bond-breaking step N2H4* → NH2NH* + hydrogen adatom on molybdenum (110) with a preadsorbed N(CH3)2 density of 4.5 nm⁻², 1.12 nm² cell
functional: harmonic transition-state theory on rev-vdW-DF2
remark: this method missed its lab check on clean surfaces' barriers; the layer rearranges into a higher form than its reference, and a lower one may exist; any barrier to entering the layer is left out
log10 of the unblocked reaction probability per gas-surface encounter at 300 °C (no blocking by the layer): -1.0

HCHO* dissociation to CH2* and O* on the Rh(111) surface at a Cp precoverage of 1.9 nm⁻², 1.57 nm² cell
functional: harmonic transition-state theory on r2SCAN+rVV10//rev-vdW-DF2
remark: the same calculation in rev-vdW-DF2 missed its lab check on clean surfaces' barriers; any barrier to entering the layer is left out; the slab's lower magnetic state isn't used
log10 of the unblocked reaction probability per gas-surface encounter at 300 °C (no blocking by the layer): -1.9

the reaction CH3OH* → CH3O* + H* on Ru(0001) precovered with 1.3 cod per nm², 1.59 nm² cell, cod: 1,5-cyclooctadiene
functional: harmonic transition-state theory on optB88-vdW//rev-vdW-DF2
remark: the same calculation in rev-vdW-DF2 missed its lab check on clean surfaces' barriers; any barrier to entering the layer is left out
log10 of the unblocked reaction probability per gas-surface encounter at 300 °C (no blocking by the layer): -2.1

decomposition of adsorbed CH3OH to adsorbed CH3 and adsorbed OH on Ir(111) with 9.7 preadsorbed O atoms per nm², 1.03 nm² cell
functional: harmonic transition-state theory on r2SCAN+rVV10//rev-vdW-DF2
remark: the same calculation in rev-vdW-DF2 missed its lab check on clean surfaces' barriers; the barrier may be too high, as the path starts above the reactants' lowest state; the layer rearranges into a higher form than its reference, and a lower one may exist; the search may have missed a lower arrangement of the layer
log10 of the unblocked reaction probability per gas-surface encounter at 300 °C (no blocking by the layer): -17.5